{"compound": "orthorhombic Si2Zr", "space_group": "Cmcm", "system": "vacancy-assisted nickel migration, on Zr's site, paired with a Zr vacancy, axes c < a < b", "method": "optB86b-vdW on r²SCAN geometries", "remark": "the same calculation in r2SCAN missed its lab check", "extrinsic diffusion activation energy (fixed vacancy concentration) [eV]": 3.28}
{"compound": "cubic Al2Au", "space_group": "Fm-3m", "system": "vacancy-assisted calcium migration, on the Al sublattice, in a pair with one Al vacancy", "method": "optB86b-vdW on r²SCAN geometries", "remark": "the same calculation in r2SCAN missed its lab check; may not be converged with the cell's size", "extrinsic diffusion activation energy (fixed vacancy concentration) [eV]": 0.45}
{"compound": "cubic CHf", "space_group": "Fm-3m", "system": "vacancy-assisted cadmium migration, on the Hf sublattice, in a pair with one Hf vacancy", "method": "RPBE on r²SCAN geometries", "remark": "the same calculation in r2SCAN missed its lab check; a lower resting form isn't counted; a lower path may be missing", "extrinsic diffusion activation energy (fixed vacancy concentration) [eV]": 1.66}